DFT results

When hexagonal Pt2Co5SiGe3 (P-6m2) (at 6 GPa) is calculated with DFT (PBE), the density of states within about 0.4 eV of the Fermi level is 0.865 states/eV per atom, the spin polarisation near the Fermi level is -39.22 % and the largest spin moment on one atom is 1.235 μB. When rhombohedral Ti2Si4C5 (R-3m) is calculated with DFT (r2SCAN), the density of states within about 0.4 eV of the Fermi level is 0.223 states/eV per atom. We ran BLYP+U on tetragonal FeBa2TeO6 (P4/mmm) (P4/mmm order with 33% unlike pairs) and found that its density of states within about 0.4 eV of the Fermi level is 0.097 states/eV per atom, its spin polarisation near the Fermi level is 14.79 % and its largest spin moment on one atom is 4.169 μB. We ran DFT (PBE) on monoclinic NbHf5N6 (C2/m) (+1.5% biaxial strain in the (001) plane) and found that its density of states within about 0.4 eV of the Fermi level is 0.308 states/eV per atom, its energy relative to the unstrained cell is 7.628 meV/atom and its mean in-plane stress, positive in tension is 7.071 GPa. When Nb2TaGeO8 (Pmm2) (at 8 GPa) is calculated with DFT (PBEsol), the density of states within about 0.4 eV of the Fermi level is 0.384 states/eV per atom. We ran DFT-LDA on monoclinic GeBiGaTe4 (P2) and found that its density of states within about 0.4 eV of the Fermi level is 0.293 states/eV per atom. We ran PBE+D3(BJ) on monoclinic MoTe2 (P21/m) (-0.8% biaxial strain in the (001) plane) and found that its density of states within about 0.4 eV of the Fermi level is 0.363 states/eV per atom, its energy relative to the unstrained cell is 1.586 meV/atom and its mean in-plane stress, positive in tension is -1.243 GPa. When rhombohedral NiCoSi4 (R-3m) is calculated with optB88-vdW, the density of states within about 0.4 eV of the Fermi level is 0.207 states/eV per atom. When hexagonal GaAlNi8La2 (P-6m2) (+4.5% shear strain between [1-100] and [0001]) is calculated with DFT (PBEsol), the density of states within about 0.4 eV of the Fermi level is 0.680 states/eV per atom, the energy relative to the unstrained cell is 5.735 meV/atom and the shear stress is 2.821 GPa. We ran WC on orthorhombic NbTi2HfO8 (Imm2) and found that its density of states within about 0.4 eV of the Fermi level is 0.457 states/eV per atom, its spin polarisation near the Fermi level is 30.05 % and its largest spin moment on one atom is 0.279 μB. We ran DFT (r2SCAN) on tetragonal Co4RuSi10 (I4/mmm) and found that its density of states within about 0.4 eV of the Fermi level is 0.368 states/eV per atom. When trigonal Al3In3N4Sb2 (P3m1) is calculated with DFT (PBEsol), the density of states within about 0.4 eV of the Fermi level is 0.208 states/eV per atom. We ran DFT (PBE) on NbVN2 (P-6m2) and found that its density of states within about 0.4 eV of the Fermi level is 0.337 states/eV per atom. When Sn5C7Si4 (P3m1) is calculated with DFT (PBE), the density of states within about 0.4 eV of the Fermi level is 0.272 states/eV per atom. We ran DFT-LDA on rhombohedral Sb16Te3 (R-3m) (+1% biaxial strain in the (0001) plane) and found that its density of states within about 0.4 eV of the Fermi level is 0.214 states/eV per atom. We ran DFT (PBEsol) on rhombohedral NiFe3Li4O8 (R-3m) (-1.2% biaxial strain in the (0001) plane) (remark: doubtful) and found that its density of states within about 0.4 eV of the Fermi level is 0.631 states/eV per atom, its spin polarisation near the Fermi level is -59.49 % and its energy relative to the unstrained cell is 2.524 meV/atom. When Cu2SSe (P3m1) (at 5 GPa) is calculated with DFT (PBE), the density of states within about 0.4 eV of the Fermi level is 0.318 states/eV per atom. We ran LAK on tetragonal V2H (I41/amd) and found that its density of states within about 0.4 eV of the Fermi level is 0.643 states/eV per atom. We ran DFT (PBE) on Co2Ni3Si10 (I4/mmm) and found that its density of states within about 0.4 eV of the Fermi level is 0.207 states/eV per atom. When rhombohedral Co6Zr7 (R-3m) (on the lattice of Nb7Co6) is calculated with DFT (PBE), the density of states within about 0.4 eV of the Fermi level is 0.911 states/eV per atom. We ran DFT (PBE) on hexagonal ordered Mg0.5Zn0.5 (P63/mmc) (+2.4% uniaxial strain along [0001]) and found that its density of states within about 0.4 eV of the Fermi level is 0.339 states/eV per atom and its uniaxial stress, positive in tension is 1.112 GPa. We ran DFT (PBEsol) on TaW2Mo3N6 (P3m1) (-0.75% biaxial strain in the (11-20) plane) and found that its density of states within about 0.4 eV of the Fermi level is 0.683 states/eV per atom, its energy relative to the unstrained cell is 1.709 meV/atom and its mean in-plane stress, positive in tension is -2.999 GPa. When rhombohedral WRu3O8 (R-3) is calculated with rSCAN, the density of states within about 0.4 eV of the Fermi level is 0.583 states/eV per atom. When monoclinic MoWNb2S8 (Cm) (-1.5% uniaxial strain along [001]) is calculated with DFT-LDA (remark: doubtful), the density of states within about 0.4 eV of the Fermi level is 0.445 states/eV per atom.